DFT results

- α-Al2O3 (space group R-3c), C on Al's site next to a vacancy of Al, charge 0, spin 1, about C1 symmetry, nucleus: O with 4 Al at 1.86 to 2.04 Å, 9.98 Å from the atom with the most spin: r2SCAN on HSE06 geometries (remark: the ground state is unsure) nuclear quadrupole coupling constant of ¹⁷O 3.02 MHz, local spin population from Voronoi analysis 0.129 electrons